Calculations on rutile TiO2 with 1 Al for Ti and 1 P for Ti in 16 formula units (lowest arrangement found, stress-free, space group P1) with r²SCAN+rVV10 (remark: not checked against measurements; the rutile cell can't hold a distortion that may lower it) yield a ⟨Ti–X⟩ bond length of 1.939 Å, a minimum Ti bond distance d_min of 1.738 Å, an effective coordination number of Ti of 5.6, a largest titanium shift from the ideal position of 0.26 Å, a ⟨Al–X⟩ bond length of 1.906 Å and a minimum Al bond distance d_min of 1.882 Å.

Calculations on α-PbO2-type TiO2 with 2 Lu for Ti and 1 O vacancy in 16 formula units (lowest arrangement found, stress-free, space group P1) with r²SCAN+rVV10 (remark: not checked against measurements; the α-PbO2-type cell is partly reconstructed; the α-PbO2-type cell's phonons weren't tested) yield a ⟨Ti–X⟩ bond length of 1.928 Å, an effective coordination number of Ti of 5.3, a ⟨Lu–X⟩ bond length of 2.206 Å and an effective coordination number of Lu of 6.1.

With r²SCAN+rVV10, we obtain for an anatase cell of 8 TiO₂ units with 5 of its titanium atoms replaced by tin (SQS, no configurational averaging, zero stress, space group: P2) (remark: not checked against measurements) a ⟨Ti–X⟩ bond length of 1.962 Å, a minimum Ti bond distance d_min of 1.914 Å, an effective coordination number of Ti of 5.9, a largest titanium shift from the ideal position of 0.07 Å, a ⟨Sn–X⟩ bond length of 2.050 Å and a minimum Sn bond distance d_min of 2.007 Å.

Calculations on rutile TiO₂–HfO₂ with (100) superlattice ordering (2 and 1 cation planes in turn, stress-free, space group Pnn2) with r²SCAN+rVV10 (remark: not checked against measurements; the rutile cell can't hold a distortion that may lower it) yield a ⟨Ti–X⟩ bond length of 1.951 Å, a minimum Ti bond distance d_min of 1.870 Å, an effective coordination number of Ti of 5.6, a largest titanium shift from the ideal position of 0.16 Å, a ⟨Hf–X⟩ bond length of 2.064 Å and a minimum Hf bond distance d_min of 2.048 Å.

With r²SCAN+rVV10, we obtain for a (001) superlattice of anatase TiO2 and SiO2 (3 and 1 cation planes in turn, stress-free, space group C2) (remark: not checked against measurements) a ⟨Ti–X⟩ bond length of 1.935 Å, a minimum Ti bond distance d_min of 1.882 Å, an effective coordination number of Ti of 5.8, a largest titanium shift from the ideal position of 0.23 Å, a ⟨Si–X⟩ bond length of 1.787 Å and a minimum Si bond distance d_min of 1.724 Å.

With r²SCAN+rVV10, we obtain for zinc-doped TiO₂ anatase (1 Zn in place of titanium and 1 vacant oxygen site in 16 formula units) (most stable of the arrangements considered, mechanically free, symmetry Pm) (remark: not checked against measurements) a ⟨Ti–X⟩ bond length of 1.932 Å, an effective coordination number of Ti of 5.7, a ⟨Zn–X⟩ bond length of 2.023 Å and an effective coordination number of Zn of 4.6.

With r²SCAN+rVV10, we obtain for calcium-doped TiO₂ anatase (1 Ca in place of titanium and 1 vacant oxygen site in 12 formula units) (most stable configuration found, cell and ions fully relaxed, Cm symmetry) (remark: not checked against measurements) a ⟨Ti–X⟩ bond length of 1.929 Å, a minimum Ti bond distance d_min of 1.792 Å, an effective coordination number of Ti of 5.6, a largest titanium shift from the ideal position of 0.25 Å, a ⟨Ca–X⟩ bond length of 2.252 Å and a minimum Ca bond distance d_min of 2.141 Å.

Calculations on an anatase TiO₂ supercell of 8 formula units with 1 La and 1 P substituting for Ti (most stable configuration found, fully relaxed cell, P1 symmetry) with r²SCAN+rVV10 (remark: not checked against measurements; the anatase cell is probably only metastable; the anatase cell is partly reconstructed) yield a ⟨Ti–X⟩ bond length of 1.905 Å, a minimum Ti bond distance d_min of 1.740 Å, an effective coordination number of Ti of 5, a largest titanium shift from the ideal position of 0.62 Å, a ⟨La–X⟩ bond length of 2.429 Å and a minimum La bond distance d_min of 2.286 Å.

Calculations on TiO₂ in the rutile structure with Al on 2 of the Ti sites and Li on 2 of the interstitial sites in 8 formula units (most stable configuration found, fully relaxed cell, C2 symmetry) with r²SCAN+rVV10 (remark: not checked against measurements) yield a ⟨Ti–X⟩ bond length of 1.930 Å, a minimum Ti bond distance d_min of 1.826 Å, an effective coordination number of Ti of 5.2, a largest titanium shift from the ideal position of 0.28 Å, a ⟨Al–X⟩ bond length of 1.892 Å and a minimum Al bond distance d_min of 1.840 Å.

Calculations on TiO₂:Zr (rutile, 1 Zr_Ti in 8 f.u.) (coherently strained (001) film, biaxial ε∥ = +2%, C2 symmetry) with r²SCAN+rVV10 (remark: not checked against measurements) yield a ⟨Ti–X⟩ bond length of 1.955 Å, a minimum Ti bond distance d_min of 1.858 Å, an effective coordination number of Ti of 5.6, a largest titanium shift from the ideal position of 0.21 Å, a ⟨Zr–X⟩ bond length of 2.086 Å and a minimum Zr bond distance d_min of 2.066 Å.

Calculations on TiO₂:Sn (rutile, 3 Sn_Ti in 8 f.u.) (one quasi-random cell, stress-free, space group Imm2) with r²SCAN+rVV10 (remark: not checked against measurements; functionals give different space groups) yield a ⟨Ti–X⟩ bond length of 1.959 Å, a minimum Ti bond distance d_min of 1.896 Å, an effective coordination number of Ti of 5.8, a largest titanium shift from the ideal position of 0.14 Å, a ⟨Sn–X⟩ bond length of 2.046 Å and a minimum Sn bond distance d_min of 2.024 Å.

Calculations on (Al, Ta) co-doped rutile TiO₂ with 1 Al and 1 Ta on Ti sites in 16 formula units (lowest arrangement found, stress-free, space group Fmmm) with r²SCAN+rVV10 (remark: not checked against measurements) yield a ⟨Ti–X⟩ bond length of 1.953 Å, a minimum Ti bond distance d_min of 1.896 Å, an effective coordination number of Ti of 5.9, a largest titanium shift from the ideal position of 0.10 Å, a ⟨Ta–X⟩ bond length of 1.979 Å and a minimum Ta bond distance d_min of 1.971 Å.

With r²SCAN+rVV10, we obtain for TiO₂ in the rutile structure ((101) layer lattice-matched to WO₂ by in-plane strain, P1 symmetry) (remark: not checked against measurements) a ⟨Ti–X⟩ bond length of 1.945 Å, a minimum Ti bond distance d_min of 1.844 Å, an effective coordination number of Ti of 5.2, a largest titanium shift from the ideal position of 0.20 Å and a largest oxygen shift from the ideal position of 0.09 Å.

With r²SCAN+rVV10, we obtain for rutile TiO₂ with 2 Ti replaced by La and 2 O by F in a supercell of 8 formula units (most stable configuration found, fully relaxed cell, P1 symmetry) (remark: not checked against measurements; the rutile cell is partly reconstructed) a ⟨Ti–X⟩ bond length of 1.922 Å, a minimum Ti bond distance d_min of 1.762 Å, an effective coordination number of Ti of 5.2, a largest titanium shift from the ideal position of 0.80 Å, a ⟨La–X⟩ bond length of 2.366 Å and a minimum La bond distance d_min of 2.287 Å.